Computed values

formula	space group	case	theory	remark	result
TaMoN2	P-6m2	-	GGA-PBEsol	-	resistivity times mean free path, ρλ (mean over directions) 8.734 10⁻¹⁶ Ω m²; resistivity times mean free path, ρλ (in the basal plane) 9.086 10⁻¹⁶ Ω m²; resistivity times mean free path, ρλ (along c) 8.107 10⁻¹⁶ Ω m²; Poisson's ratio (Hill average) 0.271; longitudinal speed of sound in a polycrystal 7.147 km/s; transverse speed of sound in a polycrystal 4.008 km/s
rock-salt CaS	Fm-3m	-1.5% biaxial strain in the (001) plane	DFT-LDA	doubtful	mean electron effective mass 0.37 m_e
kotulskite (PdTe)	-	biaxially strained by -0.75% in the (0001) plane	GGA-PBE	-	density of states within about 0.2 eV of the Fermi level 0.486 states/eV per atom; mean Fermi velocity 5.976 10⁵ m/s
Ba3PbSe4	Pm-3m	-	PET-OMAD-S (machine-learned potential)	-	elastic Debye temperature 193.9 K